DFT-PBEsol run on tetragonal ordered PbS0.2Se0.8 (I4/mmm), under biaxial strain of -1.5% in the (110) plane finished: energy relative to the unstrained cell = 6.396 meV/atom, mean in-plane stress, positive in tension = -2.498 GPa
PET-OMat-S (machine-learned potential) run on lead(II) oxide, 2D sheet, strained +0.75% along both in-plane axes finished: energy relative to the unstrained cell = 0.803 meV/atom, mean in-plane stress, positive in tension = 0.407 N/m
SevenNet-0 (machine-learned potential) run on orthorhombic lithium manganese(III) oxide (Fddd), under biaxial strain of -1.5% in the (001) plane finished: energy relative to the unstrained cell = 2.822 meV/atom, mean in-plane stress, positive in tension = -3.207 GPa
MACE-MPA-0 (machine-learned potential) run on SnGeSi2O8 (Cmmm), +1.6% biaxial strain in the (001) plane finished: energy relative to the unstrained cell = 5.592 meV/atom, mean in-plane stress, positive in tension = 5.630 GPa
DFT-PBE run on AsTe (Fm-3m), -1% biaxial strain in the (111) plane finished: energy relative to the unstrained cell = 0.799 meV/atom, mean in-plane stress, positive in tension = -0.596 GPa
rigid-ion Morse (force field) run on orthorhombic Mg1 O10 Sn4 Zn1 (Amm2), under biaxial strain of +1% in the (001) plane finished: energy relative to the unstrained cell = 2.461 meV/atom, mean in-plane stress, positive in tension = 3.009 GPa
GFN1-xTB (tight binding) run on 4H-silicon carbide, +1.5% equibiaxial strain in (0001), other strain components zero finished: energy relative to the unstrained cell = 8.016 meV/atom, mean in-plane stress, positive in tension = 7.338 GPa
GFN1-xTB (tight binding) run on wurtzite indium phosphide (P6_3mc), -3% equibiaxial strain in (11-20), other strain components zero finished: energy relative to the unstrained cell = 25.57 meV/atom, mean in-plane stress, positive in tension = -5.470 GPa
r2SCAN+D3(BJ) run on rutile titanium dioxide, under biaxial strain of -0.5% in the (001) plane finished: energy relative to the unstrained cell = 0.634 meV/atom, mean in-plane stress, positive in tension = -2.001 GPa
MACE-MPA-0 (machine-learned potential) run on tetragonal Al2 Co1 Mn1 (P4/mmm), under biaxial strain of +2.4% in the (110) plane finished: energy relative to the unstrained cell = 8.200 meV/atom, mean in-plane stress, positive in tension = 4.329 GPa
PET-OMAD-S (machine-learned potential) run on rhombohedral ordered GaP0.8As0.2 (R3m), shear strain of +1.5% between the [0001] and [1-100] directions finished: energy relative to the unstrained cell = 0.576 meV/atom, shear stress = 0.583 GPa
DFT-PBE run on cubic ordered Mg0.25Zn0.75S (P-43m), under biaxial strain of -1% in the (111) plane finished: energy relative to the unstrained cell = 2.120 meV/atom, mean in-plane stress, positive in tension = -1.341 GPa
DFT-PBE run on InGa2PSb2 (Imm2), +0.8% uniaxial strain along [100] finished: energy relative to the unstrained cell = 0.416 meV/atom, uniaxial stress, positive in tension = 0.576 GPa
SevenNet-0 (machine-learned potential) run on Fe2CoPd (P4/mmm), +1.5% shear strain between [100] and [001] (remark: doubtful: it relaxed to a cell whose proportions differ from the given one's by over 8%) finished: energy relative to the unstrained cell = 0.760 meV/atom, shear stress = 1.304 GPa
DFT-r2SCAN run on SrCuSb (P63/mmc), +3% biaxial strain in the (0001) plane finished: energy relative to the unstrained cell = 19.13 meV/atom, mean in-plane stress, positive in tension = 3.800 GPa
MACE-MPA-0 (machine-learned potential) run on KLaNb2O6 (P4/mmm), +1% biaxial strain in the (100) plane, other dimensions held finished: energy relative to the unstrained cell = 3.440 meV/atom, mean in-plane stress, positive in tension = 3.968 GPa